Simulation summary

Calculations on ZrO2:Mg (Pca2₁, 3.12% cation-site substitution, 1.56% of O sites vacant for charge balance) (stress-free, single Zr31MgO63 special quasirandom structure, collective polarization reversal through the Pbcm intermediate with oxygen crossing the cation planes) with DFT-r2SCAN (remark: not checked against measurements) yield a switching barrier of 135.9 meV per formula unit, an energy of the reversed state relative to the start, with the dopants left in place of 0.0 meV per formula unit and a spontaneous polarization (half the charge switched along c) of 67.0 μC/cm². Calculations on *CH2 → *CH + *H on the Al/Ni-terminated NiAl(110) facet with rev-vdW-DF2 (remark: this method missed its lab check) yield an activation barrier from the adsorbed reactant of 0.29 eV. Calculations on the reaction Ti(N(CH3)2)2(NH)Cl* → Ti(N(CH3)2)2(NH)* + Cl* on N/Ti-terminated TiN(100) with harmonic transition-state theory on r2SCAN+rVV10//rev-vdW-DF2 (remark: the same calculation in rev-vdW-DF2 missed its lab check on barriers) yield a log10 of the forward rate constant in s⁻¹ (200 °C) of 1.1, a log10 of the forward rate constant in s⁻¹ (300 °C) of 3.3, a log10 of the forward rate constant in s⁻¹ (400 °C) of 4.9 and a log10 of the backward rate constant in s⁻¹ (300 °C, per site at unit coverages) of 9.5. With optB86b-vdW on r2SCAN geometries, we obtain for dissolved Co in Zr (space group P63/mmc) (remark: the same calculation in r2SCAN missed its lab check; this route is in doubt) an equilibrium activation energy of diffusion as an interstitial, from its most stable site of 0.36 eV. With DD-PBE0 on HSE06 geometries, we obtain for N on O's site next to Si on Hf's site in monoclinic HfO2 (space group P21/c) (charge 0, spin 1/2, on the O site with 4 Hf at a mean 2.20 Å, about C1 symmetry, nucleus: Hf with 6 O at 2.01 to 2.30 Å and 1 N at 2.38 Å, 2.38 Å from the atom with the most spin) (remark: this charge is never the stable one; the isotropic part lacks core polarization) an isotropic ¹⁷⁷Hf hyperfine coupling a of -3.51 MHz and an axial ¹⁷⁷Hf hyperfine coupling b (A∥ = a + 2b) of 1.03 MHz. With HSE06-D3(BJ)//r2SCAN+rVV10, we obtain for the reaction MoCl5 → MoCl4* + Cl* at a full inhibitor layer of acetic acid (bound by AcOH + OH* → C2H3O2* + H2O; 5.7 per nm²), less one molecule per cell, on native cobalt oxide, modelled as wurtzite CoO(0001) with 5.7 bridging OH/nm² (lateral cell area: 1.40 nm²) (remark: not checked against measurements; in the adsorbed product the ligand only bridges to the surface; other bonds change too) a reaction energy (from the separated reactants to the adsorbed products) of -3.18 eV. Calculations on the reaction 2 IrSi(s) + Si2Cl6(g) → 1/2 Ir4Si5(s) + 3/2 SiCl4(g) with r2SCAN+rVV10//rev-vdW-DF2 (remark: not checked against measurements) yield an electronic reaction energy of -0.44 eV, a reaction free energy with each gas at 1 bar (200 °C) of -0.66 eV, a reaction free energy with each gas at 1 bar (300 °C) of -0.70 eV and a reaction free energy with each gas at 1 bar (400 °C) of -0.73 eV. With ωB97M-V//ωB97X-D3(BJ), we obtain for the gas-phase silylation Cu(P(CH3)3)Cp + SiH4 → Cu(P(CH3)3)(SiH3) + CpH (remark: not checked against measurements) an activation enthalpy at 298 K (from separated reactants, singlet path) of 125.0 kJ/mol. With LAK on r2SCAN geometries, we obtain for an O atom (bonded to 1 In and 2 Ga; 2.77 Å from the defect) at an O vacancy holding two H (charge +2; as one H on metal and a hydroxyl; the missing O was bonded to 1 In, 1 Ga and 2 Zn; nearest metals Ga at 1.9 Å, Zn at 2.1 Å, Zn at 2.5 Å, In at 2.6 Å and Ga at 3.5 Å) in amorphous InGaZnO4 (cooled at 3 K/ps) (remark: such values missed their lab check; a learned potential made the glass; includes a lasting rearrangement of the glass) a quadrupole coupling C_Q of ¹⁷O of 4.59 MHz. Calculations on interstitial Mo inside the layer in free-standing monolayer 2H-WSe2 with r2SCAN+rVV10 yield a most stable charge with Fermi level in mid gap of 0.00 e. With rev-vdW-DF2//r2SCAN+rVV10, we obtain for the reaction H* + H* → H2(g) (recombinative desorption) at the two atoms of one dimer (Ge-H and Ge-H) on Ge(001)-(2×1):H at an in-plane strain of −3.0% (2.41 nm² slab cell) (remark: r2SCAN+rVV10 missed its lab check on barriers) an activation barrier of 1.93 eV and a reverse barrier (from the adsorbed products) of 1.05 eV. With optB88-vdW//rev-vdW-DF2, we obtain for N–Si bond scission of SiN* to N* + Si* over the Al termination of θ-CuAl2(001) (remark: not checked against measurements) a reaction energy (each species adsorbed separately) of -0.87 eV. Calculations on a Ga atom (neighbours O at 1.82, 1.83, 1.91 and 1.99 Å; nearest metal Zn at 2.89 Å; 2.32 Å from the defect) at an O vacancy (charge +2; the missing O was bonded to 2 In, 1 Ga and 1 Zn; nearest metals In at 2.0 Å, Zn at 2.3 Å, Ga at 2.3 Å, In at 2.7 Å and In at 3.4 Å) in amorphous 4:2:3 indium-gallium-zinc oxide with DFT-r2SCAN (remark: not checked against measurements; a learned potential made the glass; the structure isn't a minimum in HSE06; without the cell's charged background, about 0.2 eV higher per unit of positive charge; with the core hole its sign may differ) yield an initial-state Ga 1s binding-energy shift (relative to its element's mean in the defect-free film) of 0.58 eV and an initial-state Ga 1s binding-energy shift (relative to the same atom without the defect) of 0.59 eV. With DFT-PBEsol, we obtain for wz-AlN:Zn,W with 6.25% Zn and 2.08% W as percentages of all cation sites (cell and ions relaxed to zero stress, single Al44Zn3WN48 SQS cell) a longitudinal sound speed along c at open circuit of 9.79 km/s. With r2SCAN-D4//ωB97X-D3(BJ), we obtain for the gas-phase dissociative electron attachment e⁻ + SiMe2(NHSiMe3) → SiMe2⁻ + NHSiMe3 (remark: not checked against measurements) a thermochemical threshold energy at 0 K of 3.17 eV. With transition-state theory on optB88-vdW//r2SCAN+rVV10, we obtain for the reaction Ru(dmbd)(CO)3 → C9H9O3Ru* + H* (by C-H scission; Ru(dmbd)(CO)3 = tricarbonyl(2,3-dimethylbutadiene)ruthenium) at a full inhibitor layer of butanethiol (bound by BuSH → C4H9S* + ½ H2; 5.7 per nm²) on pristine Ru(0001) (1.57 nm² surface unit cell, gas-phase pressure of 10 Pa) (remark: not checked against measurements; a structure isn't fully relaxed; from a constrained structure, not a true saddle; with estimated vibrations) a log10 of the rate constant of the reaction from the adsorbed state in s⁻¹ (250 °C) of -54.4. Calculations on Al_6/graphene (most stable configuration found, no reaction with the surface) with rev-vdW-DF2 (remark: the same calculation in r2SCAN+rVV10 missed its lab check; a larger cell may hold a lower, longer shape; the program warned about an electronic state) yield an energy to detach one atom as an isolated adatom of 1.63 eV. Calculations on germanium incorporated on the silicon sublattice (Ge_Si) in MnP-type NiSi (space group Pnma) with RPBE (remark: not checked against measurements) yield a lowest principal value of the elastic dipole (positive if it expands the crystal) of 3.0 eV, a middle principal value of the elastic dipole (positive if it expands the crystal) of 3.1 eV and a highest principal value of the elastic dipole (positive if it expands the crystal) of 3.3 eV. With transition-state theory on HSE06-D3(BJ)//r2SCAN+rVV10, we obtain for the etch step (*O)3SiBr + HF(g) → (*O)3SiF + HBr(g) (HF replacing Br) on OH-terminated SiO2(101) (α-cristobalite, single silanols, 4.9 OH nm⁻²) (periodic slab with a lateral area of 1.63 nm²) (remark: r2SCAN+rVV10 missed its lab check on barriers) a log10 of the rate of crossing the barrier in s⁻¹ (from the gas at 1 Torr, per free site, 25 °C) of -17.0, a log10 of the rate of crossing the barrier in s⁻¹ (from the gas at 1 Torr, per free site, 250 °C) of -8.7, a log10 of the rate of crossing the barrier in s⁻¹ (from the gas at 1 Torr, per free site, 600 °C) of -4.2, a log10 of the rate constant of crossing the barrier in s⁻¹ (from the adsorbed state, 25 °C) of -14.9, a log10 of the rate constant of crossing the barrier in s⁻¹ (from the adsorbed state, 250 °C) of -3.2 and a log10 of the rate constant of crossing the barrier in s⁻¹ (from the adsorbed state, 600 °C) of 3.1. With DFT-PBEsol, we obtain for wurtzite GaN with Sc on 33.3% of the cation sites ((0001) film at -2% biaxial strain, one quasi-random Ga32Sc16N48 cell) (remark: not checked against measurements) an electromechanical coupling kt² of 3.5 %. With PBEsol on HSE06 geometries, we obtain for fluorine incorporated on the oxygen sublattice (F_O) in m-ZrO2 (charge 0, spin 1/2, on the O site with 3 Zr at a mean 2.09 Å, about C1 symmetry, nucleus: Zr with 7 O at 2.07 to 2.29 Å, 3.32 Å from the atom with the most spin) (remark: hardly checked against measurements for such a metal; the orbital term is left out, and may be large; the isotropic part lacks core polarization) an axial ⁹¹Zr hyperfine coupling b (A∥ = a + 2b) of -2.35 MHz. Calculations on an I atom (bonded to Si, and to Al of the surface) of intact adsorbed SiH2I2 on bare α-Al2O3(0001) (coverage 0.73 per nm²) with r2SCAN ΔSCF on r2SCAN+rVV10 geometries (remark: its lab check passed, but had no case like this; at best metastable, as a reacted form is lower) yield a core-level I 3d5/2 binding energy (from the vacuum level of the adsorbate-free surface, calibrated to one measured line) of 625.59 eV. With rev-vdW-DF2//r2SCAN+rVV10, we obtain for the reaction H* + H* → H2(g) (recombinative desorption) at neighbouring atoms of two dimers in one row (Si-H and Ge-H) on Si(001)-(2×1)-H surface (2.36 nm² slab cell) (remark: not checked against measurements) a reaction energy (to the separated products) of 1.89 eV, a reaction energy (to the adsorbed products, before desorption) of 1.78 eV and a desorption energy of the gaseous product of 0.10 eV. With r2SCAN+rVV10, we obtain for NH adsorbed on bare W(110) (coverage 0.88 per nm², intact) a net Bader charge on the adsorbate of -1.02 e, a work function change on adsorption of -0.30 eV and a magnitude of the adsorbate's Hirshfeld spin moment of 0.00 μB.